At the PBEsol level, BaSrHf2O6 (P4/mmm) (+2.4% uniaxial strain along [001]) shows a unit-cell parameter a of 4.108 Å, a lattice constant c of 8.447 Å, a volumetric mass density of 7.898 g cm⁻³, a mean nearest-neighbour distance of 2.236 Å, a minimum first-shell coordination distance d_min of Hf of 2.054 Å and a maximum distance from Hf to its first-shell neighbors of 2.144 Å.
According to PBE, ordered Sn1.5Ge0.5C (I-4m2) has a unit-cell parameter a of 3.841 Å, a lattice constant c of 16.46 Å, a volumetric mass density of 6.194 g cm⁻³, a mean nearest-neighbour distance of 2.315 Å, a minimum first-shell coordination distance d_min of Sn of 2.256 Å and a maximum distance from Sn to its first-shell neighbors of 2.571 Å.
At the PBE level, Cs2PtAuF6 (Fm-3m) shows a unit-cell parameter a of 9.210 Å, a volumetric mass density of 6.563 g cm⁻³ and a mean nearest-neighbour distance of 2.351 Å.
At the PBEsol level, PtNi3Al4 (R3) (-1% uniaxial strain along [0001]) shows a unit-cell parameter a of 6.605 Å, a lattice constant c of 8.024 Å, a volumetric mass density of 7.872 g cm⁻³, a mean nearest-neighbour distance of 2.421 Å, a minimum first-shell coordination distance d_min of Ni of 2.409 Å and a maximum distance from Ni to its first-shell neighbors of 2.879 Å.
At the PBEsol level, Sc2AlN3 (P-3m1) (+1.6% uniaxial strain along [0001]) shows a unit-cell parameter a of 3.070 Å, a lattice constant c of 7.605 Å, a volumetric mass density of 4.250 g cm⁻³, a mean nearest-neighbour distance of 2.162 Å, a minimum first-shell coordination distance d_min of Al of 2.109 Å and a maximum distance from Al to its first-shell neighbors of 2.109 Å.
According to PBEsol, TiAl3-type VPd3 (+1.2% biaxial strain in the (001) plane) has a unit-cell parameter a of 3.860 Å, a lattice constant c of 7.599 Å, a volumetric mass density of 10.86 g cm⁻³, a mean nearest-neighbour distance of 2.708 Å, a minimum first-shell coordination distance d_min of V of 2.708 Å and a maximum distance from V to its first-shell neighbors of 2.729 Å. In experiments on unstrained VPd3 (D022, I4/mmm), a = 3.847, c = 7.753 Å.
At the PBE level, HfWO5 (Pc) shows a unit-cell parameter a of 3.891 Å, a b-axis length of 3.892 Å, a lattice constant c of 13.34 Å, a volumetric mass density of 7.389 g cm⁻³, a mean nearest-neighbour distance of 1.892 Å and an angle between the a and c axes of the conventional cell of 100.1 degrees.
At the PBE level, Mg2Pt2TlHgSi2 (P3m1) shows a unit-cell parameter a of 4.204 Å, a lattice constant c of 21.74 Å, a volumetric mass density of 8.983 g cm⁻³, a mean nearest-neighbour distance of 2.673 Å, a minimum first-shell coordination distance d_min of Tl of 3.176 Å and a maximum distance from Tl to its first-shell neighbors of 3.666 Å.
At the r²SCAN level, SnGe2O6 (C2) (C2 order with 67% unlike pairs) shows a unit-cell parameter a of 9.151 Å, a b-axis length of 4.938 Å, a lattice constant c of 5.856 Å, a volumetric mass density of 4.518 g cm⁻³ and a mean nearest-neighbour distance of 1.769 Å.
At the PBE level, V3Hf2Ta3C8 (Pm) shows a unit-cell parameter a of 6.260 Å, a b-axis length of 4.428 Å, a lattice constant c of 6.993 Å, a volumetric mass density of 11.00 g cm⁻³, a mean nearest-neighbour distance of 2.147 Å and an angle between the a and c axes of the conventional cell of 116.6 degrees.
At the PBEsol level, ordered PbTe0.5S0.5 (R-3m) shows a unit-cell parameter a of 4.363 Å, a lattice constant c of 21.34 Å, a volumetric mass density of 8.128 g cm⁻³ and a mean nearest-neighbour distance of 3.033 Å.
According to PBEsol, Y3Si6N11 (P4bm) (+1% biaxial strain in the (001) plane) has a unit-cell parameter a of 9.988 Å, a lattice constant c of 4.830 Å, a volumetric mass density of 4.062 g cm⁻³, a mean nearest-neighbour distance of 1.818 Å, a minimum first-shell coordination distance d_min of Si of 1.687 Å and a maximum distance from Si to its first-shell neighbors of 1.758 Å.
At the PBE level, YAuO2 (P6_3/mmc) (+1.5% biaxial strain in the (0001) plane) shows a unit-cell parameter a of 3.635 Å, a lattice constant c of 12.00 Å, a volumetric mass density of 7.689 g cm⁻³, a mean nearest-neighbour distance of 2.102 Å, a minimum first-shell coordination distance d_min of O of 2.032 Å and a maximum distance from O to its first-shell neighbors of 2.311 Å.
At the PBE+U level, CrFeO3 (R-3) shows a unit-cell parameter a of 5.097 Å and a lattice constant c of 13.81 Å.
At the PBE level, rock-salt CsBr (Fm-3m) shows a unit-cell parameter a of 7.387 Å, a volumetric mass density of 3.507 g cm⁻³, a mean nearest-neighbour distance of 3.693 Å, a minimum first-shell coordination distance d_min of Cs of 3.693 Å and a maximum distance from Cs to its first-shell neighbors of 3.693 Å. In the lab, it shows a = 7.23 Å (β, rock-salt). In the lab, CsBr (Pm-3m) shows a density of 4.44 g/cm³ (Tl-activated scintillator).
According to PBEsol, ordered Sc0.5In0.5N (R-3m) (at 8 GPa) has a unit-cell parameter a of 3.213 Å, a lattice constant c of 15.36 Å, a volumetric mass density of 6.813 g cm⁻³, a mean nearest-neighbour distance of 2.236 Å, a minimum first-shell coordination distance d_min of In of 2.292 Å and a maximum distance from In to its first-shell neighbors of 2.292 Å.
At the PBEsol level, tricalcium tungstate (R-3) (at 8 GPa) shows a unit-cell parameter a of 9.173 Å, a lattice constant c of 10.68 Å, a volumetric mass density of 5.122 g cm⁻³, a mean nearest-neighbour distance of 2.012 Å, a minimum first-shell coordination distance d_min of O of 1.916 Å and a maximum distance from O to its first-shell neighbors of 1.924 Å.
At the PBE level, nickel (Fm-3m) (spins ferromagnetic) shows a unit-cell parameter a of 3.517 Å, a volumetric mass density of 8.960 g cm⁻³ and a mean nearest-neighbour distance of 2.487 Å. When Ni (cubic, Fm-3m) is measured, the density is 8.9 g/cm³ (293 K). When Ni (fcc, Fm-3m) is measured, a = 3.524 Å.
At the PBE+U level, Cs2V2Bi2O7 (Imm2) shows a unit-cell parameter a of 6.125 Å, a b-axis length of 10.03 Å and a lattice constant c of 10.22 Å.
At the PBEsol level, TaNbO5 (P2_1/m) (-1.5% biaxial strain in the (001) plane) shows a unit-cell parameter a of 3.841 Å, a b-axis length of 3.774 Å, a lattice constant c of 13.12 Å, a volumetric mass density of 6.178 g cm⁻³, a mean nearest-neighbour distance of 1.899 Å and a minimum first-shell coordination distance d_min of O of 1.815 Å.
According to PBE+D3(BJ), ordered WSe1.75Te0.25 (P3m1) (+1% biaxial strain in the (0001) plane) has a unit-cell parameter a of 3.340 Å, a lattice constant c of 25.72 Å, a volumetric mass density of 9.460 g cm⁻³, a mean nearest-neighbour distance of 2.559 Å, a minimum first-shell coordination distance d_min of Te of 2.711 Å and a maximum distance from Te to its first-shell neighbors of 2.711 Å.
At the r²SCAN level, ordered Cd0.8Zn0.2Se (I-4m2) shows a unit-cell parameter a of 4.257 Å, a lattice constant c of 30.44 Å, a volumetric mass density of 5.478 g cm⁻³, a mean nearest-neighbour distance of 2.602 Å, a minimum first-shell coordination distance d_min of Zn of 2.493 Å and a maximum distance from Zn to its first-shell neighbors of 2.493 Å.
At the PBE level, a sheet of GaTeCl shows a unit-cell parameter a of 4.168 Å, a b-axis length of 5.941 Å, a mean nearest-neighbour distance of 2.352 Å and an out-of-plane distance between the outermost atoms of 5.329 Å.
According to PBEsol, YGaAl4N6 (Cm) (+1.5% biaxial strain in the (100) plane) has a unit-cell parameter a of 11.65 Å, a b-axis length of 3.274 Å, a lattice constant c of 7.720 Å, a volumetric mass density of 4.078 g cm⁻³, a mean nearest-neighbour distance of 1.925 Å and a minimum first-shell coordination distance d_min of Ga of 1.919 Å.